| crystal | case | method | remark | NQCC C_Q for ¹⁷O [MHz] |
|---|---|---|---|---|
| amorphous Ga-Zn-O with Ga:Zn = 1:2 | O atom (bonded to 4 Zn; 3.02 Å from the defect) at interstitial H (charge -1; as H on metal; nearest metals Ga at 1.6 Å, Zn at 1.7 Å, Zn at 2.8 Å, Ga at 3.1 Å and Zn at 3.4 Å) | LAK on r²SCAN geometries | such values missed their lab check; a learned potential made the glass; usually not the lowest form at this charge; includes a lasting rearrangement of the glass; the sign means little, as η is near 1 | -1.78 |